Calculated properties

Formula, Space group, System, Functional, Remark, Result
otherwise hydrogen-covered silicon (110) face, -, "band of the antisymmetric deformation of CH3 bonded to Si (2 modes per cell) at the reacting site after the step SiH3CH3(g) → SiH2CH3* + H* (at two bonded surface atoms (bare Si and bare Si)), slab model with a cell area of 1.3 nm²", rev-vdW-DF2, not checked against measurements; the product may have lower forms, IR intensity per cell with the field normal to the surface 0.9 km/mol
"NH2 adsorbed on hydroxylated α-Al2O3(0001), with 5.1 terminal OH and 5.1 bridging OH per nm²", -, molecularly adsorbed at 0.73 per nm², r²SCAN+rVV10, "at best metastable, as a reacted form is lower in r2SCAN+rVV10; a bond of the surface opens", net Bader charge of the adsorbate -0.04 e; vacuum level shift upon adsorption -0.89 eV; absolute Hirshfeld spin moment of the adsorbate 0.88 μB
Pca2₁ Hf0.5Zr0.5O2 with Al on 6.25% and Ta on 6.25% of the cation sites, -, "coherent with the (001) plane of the polar phase at -2% biaxial strain, in its own most stable orientation, one SQS supercell (Hf14Zr14Al2Ta2O64)", PBEsol, not checked against measurements, total energy difference with respect to the Pca2_1 ferroelectric film -14.6 meV per formula unit
"aqueous cleavage of the Si-C bond of SiF3-CH=CH2 (a cluster model of a low-k film, as made or after a plasma) by F⁻", -, "3 extra explicit H2O, [etchant] = 1 M, associative pathway", DLPNO-CCSD(T)/CBS//B3LYP-D4 plus ωB97M-V/SMD solvation, this method missed its lab check; the change with temperature is unreliable, base-10 logarithm of the per-bond Eyring rate in s⁻¹ at 80 °C and an etchant concentration of 1 mol L⁻¹ -5.5
Ga1 P1, -, "point defect Y_Ga, uncharged", PBEsol (partly with r²SCAN force constants) + T-matrix, "not checked against measurements; from a small supercell, whose images affect the defect strongly", lowest phonon scattering resonance frequency (sharp or broad) from phase-shift analysis 1.7 THz
extra carbon atom in an interstitial position near the SiO2/SiC(11-20) boundary (4H polytype), -, "a-SiO2, 0.7 Å from interface 2, bonding 1 C + 1 O (charge +2) / 1 O + 2 Si (charge -2)", HISS, one site in one model; includes a wider rearrangement of the stack; the same calculation in HSE06 missed its lab check, +2/0 CTL referenced to the 4H-SiC VBM 1.28 eV; 0/-1 CTL referenced to the 4H-SiC VBM 3.41 eV
Ga-Zn-O in the amorphous phase (Ga:Zn at. ratio 2:1), -, "mean spectrum of 8 random O atoms, undefected host, quenched structure no. 4, broadening width 1 eV, energies corrected to reproduce the experimental peak in ZnO", r²SCAN with a full core hole, such values missed their lab check; a learned potential made the glass, leading-edge position of the O K-edge XAS at σ_abs = 0.25 Mb 532.59 eV; O K-edge XAS centroid (528–548 eV) 538.73 eV; O K-edge XAS peak position (1st of 2 peaks) 534.6 eV; O K-edge XAS peak position (peak 2 of 2) 538.1 eV
Ge, -, "P_Ge–Sn_Ge, at the measured lattice, charge +1, C3v symmetry, local vibrational mode: the highest of 2, 2-fold degenerate", r²SCAN, -, vibrational frequency in the harmonic approximation 340 cm^-1; harmonic frequency calculated in the 64-atom host supercell with one k-point 339 cm^-1
"MFM capacitor at V = 0 (film: Pca21 Hf0.5Zr0.5O2 (001), both electrodes: Re (0001))", -, "8 cation layers, ordered alloy, hcp Re strained to match the film, abrupt interfaces, single domain, polarization referenced to cubic fluorite", LDA on r²SCAN+rVV10 geometries, not checked against measurements; the electrode is strained by up to 5.5%, out-of-plane electric field in the film (negative when opposite to the polarization) 4.7 MV/cm
solid Gd(C5HMe4)3 (C5HMe4 has SMILES Cc1c(C)c(C)[cH-]c1C), -, "hypothetical molecular crystal isostructural with its yttrium counterpart, space group R-3, 2 formula units per primitive cell", r²SCAN+rVV10//rev-vdW-DF2, the same calculation in rev-vdW-DF2 missed its lab check on differences between like compounds, sublimation energy at 0 K without ZPE 159.8 kJ/mol; enthalpy change on sublimation at 298 K 155.6 kJ/mol
Lu_W in free-standing monolayer 2H-WS2, -, -, r²SCAN+rVV10, such values missed their lab check, E(-1/-2) - E_VBM 1.95 eV; E_CBM - E(-1/-2) 0.03 eV; ε(-1/-2) − E_vac -4.01 eV
the aqueous oxidation of the Si-H bond of SiH(SiH3)2-H (a cluster model of silicon) by H2O2, -, "no further explicit waters, etchant at 1 mol/L, one-step oxidation", ωB97M-V/C-PCM//B3LYP-D4, this method missed its lab check, "overall free-energy barrier ΔG‡ (25 °C, largest climb from the reactants or any earlier minimum) 176.6 kJ/mol; base-10 logarithm of the per-bond Eyring rate in s⁻¹ at 25 °C and an etchant concentration of 1 mol L⁻¹ -18.1"
In-Ga-O in the amorphous phase (In:Ga at. ratio 2:1), -, "Ga atom (bonded to 4 O; 3.86 Å from the defect) at an O vacancy holding two H (charge 0; as two H on metals; the missing O was bonded to 1 In and 2 Ga; nearest metals Ga at 1.9 Å, Ga at 2.0 Å, In at 2.5 Å, In at 3.1 Å and In at 3.3 Å)", LAK on r²SCAN geometries, such values missed their lab check; a learned potential made the glass, NQCC C_Q for Ga-71 29.7 MHz
low-cristobalite SiO2 (101) facet terminated by single silanols at 4.9/nm², -, "N atom (in C4H13N2OSi; bonded to 2 C and Si; one of 2 alike) of the adsorbed product of the step O-SiH(NMe2)2* + H2O2 → O-Si(NMe2)2(OH)* + H2O (earlier: SiH(NMe2)3 binds at O-H and loses NMe2 as HNMe2), adsorption density 0.61 nm⁻²", r²SCAN ΔSCF on r²SCAN+rVV10 geometries, not checked against measurements; the product may have lower forms, "N 1s XPS chemical shift vs. gas-phase SiH[N(CH3)2]3 (N bonded to 2 C and Si) 0.54 eV; ΔBE_initial(N 1s) vs. N bonded to 2 C and Si in SiH(NMe2)3(g) 0.96 eV; ΔE_FS, final-state part of the N 1s CLS referenced to N bound to 2 C and Si in gaseous HSi(NMe2)3 -0.42 eV"
Ni1 Si2, Fm-3m, "bound F–vacancy pair, with the vacancy on the Si site,", RPBE on rescaled r²SCAN geometries, not checked against measurements, log10 of the vacancy concentration per host atom required to trap 50% of the F at 100 °C -18.0; log10 of the vacancy concentration per host atom required to trap 50% of the F at 400 °C -10.5; log10 of the vacancy concentration per host atom required to trap 50% of the F at 800 °C -7.0
WSi2, I4/mmm, "Re migration by the vacancy mechanism, on W's site, paired with a vacancy of W, rich limits set by the pure elements or spontaneous vacancies, ignoring other compounds", r²SCAN, this method missed its lab check; may not be converged with the cell's size; a structure wasn't relaxed in its final electronic state; an upper bound; diffusion in real samples may be far faster, "activation energy of diffusion with equilibrium vacancies, W-rich 10.24 eV; activation energy of diffusion with equilibrium vacancies, Si-rich 9.31 eV"
a free-standing (110) film of 8 cation layers cut from tetragonal (P42/nmc) Hf0.5Zr0.5O2, -, "indexed on a 3.6 × 3.6 × 5.2 Å cell, Hf and Zr in alternate planes, with 2 H2O taken up on each face per 26 Å² cell", PBEsol on r²SCAN+rVV10 geometries, the same calculation in r2SCAN+rVV10 missed its lab check; the bare film is only metastable; it may have no barrier to the lower form; only metastable, ΔE_ads per H2O vs. the bare slab (exothermic if negative) -1.670 eV
"hydroxylated β-Ga2O3(010) surface (5.8 terminal OH nm⁻², 5.8 bridging OH nm⁻²)", -, "reaction OH* + N2H4 → NHNH2* + H2O (surface group's replacement), 1.37 nm² simulation cell", RPBE//r²SCAN+rVV10, "not checked against measurements; the barrier may be largely the molecule's release from another site; the path ends above the lowest product, and the step's own rise may be far lower", "energetic span δE, max(E_j − E_i) with state j after state i, desorption included 1.43 eV"
hydroxylated (0001) surface of hexagonal La2O3 with 10.0 OH groups per nm², -, "surface O atom (bonded to 4 La; 3.4 Å below the adsorbate-free surface's top heavy atom) beside reacted SiCl4 (split into Cl3Si (on O) and Cl (on La)), adsorption density 0.83 nm⁻²", r²SCAN on r²SCAN+rVV10 geometries, "one of several forms of this termination; the surface is metastable, as it has a lower form; other products may be lower", ground-state QTAIM charge of O -1.41 e
the reaction HfCl4(g) + 3/2 (CH3)3CNH2(g) → HfN(s) + CH3C(CH2)CH3(g) + 1/2 CH3C(CH3)NH(g) + 1/4 C2H4(g) + 4 HCl(g), -, -, r²SCAN+rVV10//rev-vdW-DF2, "this method missed its lab check, putting depositions too far uphill", reaction energy (electronic) 4.63 eV; reaction free energy at 200 °C with each gas at 1 bar 1.98 eV; reaction free energy at 300 °C with each gas at 1 bar 1.54 eV; reaction free energy at 400 °C with each gas at 1 bar 1.09 eV
Ga-Zn-O in the amorphous phase (Ga:Zn at. ratio 5:1), -, "Ga atom (bonded to 4 O; 3.83 Å from the defect) at an O vacancy (charge 0; the missing O was bonded to 2 Ga and 1 Zn; nearest metals Ga at 1.2 Å, Ga at 1.6 Å, Zn at 2.5 Å, Ga at 3.1 Å and Ga at 3.3 Å)", HSE06 on r²SCAN geometries, such values missed their lab check; a learned potential made the glass, NQCC C_Q for Ga-71 -12.7 MHz
product complex of the gas-phase protolysis Cu(hfac)(vtms) + HI → Cu(vtms)I + Hhfac, -, "singlet; Hhfac: hexafluoroacetylacetone (enol), hfac: hexafluoroacetylacetonate, vtms: vinyltrimethylsilane, SiC5H12", ωB97X-D3(BJ), -, distance between the Cu and O atoms whose bond is broken in the reaction 2.44 angstrom; bond order (Mayer) of the Cu–O bond broken on going from reactants to products 0.05; distance between the H and I atoms whose bond is broken in the reaction 2.81 angstrom; bond order (Mayer) of the H–I bond broken on going from reactants to products 0.08; Cu-I internuclear distance for the bond formed in going from reactants to products 2.42 angstrom; Mayer bond order (MBO) of the Cu–I bond created during the reaction 0.94
WO2Cl2* + AlH2* → AlH2Cl* + WO2Cl* on W(110), -, -, optB88-vdW//rev-vdW-DF2, the same calculation in rev-vdW-DF2 missed its lab check; a pose with a barely broken bond is lower; an earlier saddle may be higher, transition-state energy relative to the separately adsorbed reactants 0.16 eV
"polar orthorhombic (Pca21) ZrO2 with Mg on 3.12% of the cation sites, compensating vacancies on 1.56% of the O sites and uncompensated vacancies on 1.56% of the O sites", -, "stress-free, one quasi-random Zr31MgO62 cell, single domain, axis 1 the long one and 3 along the polarization as counted from fluorite", r²SCAN+rVV10, not checked against measurements, elastic modulus C11 354 GPa; elastic modulus C22 368 GPa; elastic modulus C33 364 GPa; elastic modulus C23 123 GPa; elastic modulus C13 109 GPa; elastic modulus C12 140 GPa